Calculated properties

r2SCAN gives Ga diffusion via vacancies in TiSi in Pnma (on Si's site, paired with a vacancy of Si, axes b < c < a) a Bader charge of Ga in the lowest-energy configuration of -0.99 e, a magnetic moment of Ga in the lowest-energy state of 0 Bohr magnetons, a relaxation volume in the lowest-energy state of -0.4 Å³, a closest Ga-Si contact in the lowest-energy structure of 2.43 angstrom and a closest Ga-Ti contact in the lowest-energy structure of 2.59 angstrom.
r2SCAN predicts that Ca on Ga's site next to F on N's site in wurtzite GaN in P63mc (charge +1) has a 2-atom average of the Ga net atomic charge (Bader) at 3.5 Å from the defect center of 1.61 e, a 2-atom average of the N net atomic charge (Bader) at 3.6 Å from the defect center of -1.61 e and a 2-atom average of the N net atomic charge (Bader) at 3.8 Å from the defect center of -1.60 e.
r2SCAN predicts that a Ga interstitial in Ti₂AlC in P6₃/mmc has a q_Bader(Ga) of -2.17 e, a Ga magnetic moment of 0 Bohr magnetons, a defect relaxation volume of 10.5 Å³, a shortest Ga-Al interatomic distance of 2.36 angstrom and a shortest Ga-Ti interatomic distance of 2.84 angstrom.
r2SCAN gives C on As's site next to Se on As's site in zinc-blende GaAs in F-43m (charge 0) a Bader atomic charge at a single Ga site (distance to defect centre: 1.3 Å) of 0.85 e, a 2-atom average of the Ga net atomic charge (Bader) at 2.8 Å from the defect center of 0.82 e, a 2-atom average of the Ga net atomic charge (Bader) at 3.3 Å from the defect center of 0.71 e, a 2-atom average of the As net atomic charge (Bader) at 3.4 Å from the defect center of -0.67 e, a Bader atomic charge at a single Ga site (distance to defect centre: 3.8 Å) of 0.81 e and a Bader atomic charge at a single Ga site (distance to defect centre: 4.3 Å) of 0.71 e.
r2SCAN gives Ga hopping between interstitial positions in Ta₂C in P-3m1 a Bader atomic charge of gallium in the transition-state configuration of -1.00 e, a transition-state gallium magnetic moment of 0 Bohr magnetons, a relaxation volume at the saddle point of 22.6 Å³ and a shortest Ga–Ta separation in the transition-state geometry of 2.15 angstrom.
r²SCAN on r²SCAN+rVV10 geometries gives a surface Ga atom (bonded to 3 O, and to N of the adsorbate; level with the adsorbate-free surface's top heavy atom) beside reacted SiH3(NiPr2) (split into C6H16NSi (on Ga and O) and H (on Ga)) on pristine (010) facet of β-phase Ga₂O₃ (coverage 0.73 per nm²) (remark: the surface is metastable, as it has a lower form; other products may be lower) a Bader charge on Ga in the ground state of 1.81 e and a final-state Bader charge of Ga, including the core-hole charge of 2.14 e.
r2SCAN gives Ga diffusion via vacancies in ScAl in Pm-3m (starting from Ga on Sc's site and a vacancy of Sc, whose lowest pair has Ga moved to Al's site) a Bader charge of Ga in the lowest-energy configuration of -1.30 e, a magnetic moment of Ga in the lowest-energy state of 0 Bohr magnetons, a relaxation volume in the lowest-energy state of -17.6 Å³, a closest Ga-Al contact in the lowest-energy structure of 2.83 angstrom and a closest Ga-Sc contact in the lowest-energy structure of 2.84 angstrom.
r2SCAN predicts that an extra Ga atom in amorphous Hf41Si11N48 (relaxed from the largest voids, mean over sites) (remark: a learned potential made the glass) has a Bader charge of Ga at its equilibrium site of 0.00 e, a Bader volume of Ga at its equilibrium site of 18.4 Å³, a magnetic moment on Ga at its relaxed site of 0 Bohr magnetons and a nearest-neighbour distance from Ga at its equilibrium position of 2.02 angstrom.